Simulation summary

DFT (PBEsol) gives the MnSbTi (010) surface [Pnma] (t_film = 3.8 Å) (remark: doubtful) a density of electronic states g(E) within roughly 0.2 eV on either side of the Fermi level of 1.004 states/eV per atom, a spin polarization near the Fermi level of -52.35 % and a max. atomic spin moment ms of 2.628 μ_B.
HSE06 hybrid DFT predicts that the InPd₃ (311) surface [Pm3̄m] (t_film = 3.6 Å) has an E_vac − EF of 4.50 eV.
r2SCAN meta-GGA gives C₂SiZr [Cm] a D_calc of 4.614 g/cm³, a nearest-neighbor distance averaged over all atoms of 1.967 Å and an average distance between Zr and its 5 nearest neighbours of 2.271 Å.
DFT (PBEsol) predicts that a Hf_Cu center in CuO₃Sr₂ [Immm] (on 1 of 5 sublattice sites) has a density of electronic states g(E) within roughly 0.4 eV on either side of the Fermi level of 0.242 states/eV per atom.
r2SCAN meta-GGA predicts that S₂Sc₆Se [C2/m] has a D_calc of 3.793 g/cm³, a nearest-neighbor distance averaged over all atoms of 2.650 Å, an a of 11.77 Å, a b of 3.572 Å, a c-axis lattice parameter of 8.601 Å and a lattice angle β of the conventional cell of 90.48 degrees.
N12 gives a neutral Va_Ba center (9-fold site) in Ba₈Bi₅Se [I4̄] (28 atoms per supercell, pure elements as reference) (remark: doubtful: it includes the strain energy of another functional's geometry) a defect formation energy of 2.76 eV.
HSE06+D3(BJ) predicts that Sb substituting for Pt in TiPtSe3Te [P3m1] (1 in 4) has a density of electronic states g(E) within roughly 0.4 eV on either side of the Fermi level of 0.313 states/eV per atom.
DFT (PBEsol) gives Cd₃S₂Se₄Te₂Zn₅ [Cm] a conduction-band effective mass of 0.08 mₑ.
PET-OMat-S (machine-learned potential) predicts that Ge substituting for P in BaHfP2O8 [C2/m] (1 in 6) has a substitutional energy of 4.31 eV.
BEEF-vdW predicts that IrCo7Si8 [R3] has a density of electronic states g(E) within roughly 0.4 eV on either side of the Fermi level of 0.441 states/eV per atom.
r2SCAN meta-GGA gives an Ir_Si center in Mn5Si3-type Si₃Y₅ (on 1 of 12 sublattice sites) an a of 8.434 Å, a c-axis lattice parameter of 6.396 Å, an average distance from the impurity site to the 11 nearest atoms of 3.159 Å and an atomic volume change ΔΩ/Ω0 of -0.274 %.
r²SCAN+SOC predicts that the Cu₄Ge₄Ta₅ (101) surface [I4/m] (t_film = 3.4 Å) has a calculated band gap of 0.00 eV.
PET-MAD-S 1.6 (machine-learned potential) predicts that an Al_Sn center (site 3 of 3) in Ge₁₃Sn₃ [Cm] (on 1 of 6 sublattice sites) has a substitutional energy of -0.25 eV.
DFT (PBEsol) gives a neutral C vacancy (site 1 of 2) in Hf4C3O [Cmmm] (32-atom cell, from the pure elements) a defect formation energy of 2.91 eV.
MEAM (force field) predicts that Fe₃Mn [P6₃/mmc] has a second-order elastic constant C44 of 39.65 GPa, a ν_VRH of 0.373, a speed of sound (longitudinal, polycrystalline) of 5.315 km s⁻¹, a transverse sound velocity vt of the polycrystalline aggregate of 2.395 km s⁻¹ and a Debye characteristic temperature from elastic data of 352.3 K.
MACE-MPA-0 (machine-learned potential) predicts that the PS₄Sc₄ (110) surface [I4/m] (t_film = 17.3 Å) has a surface energy per unit area of 0.93 J/m^2.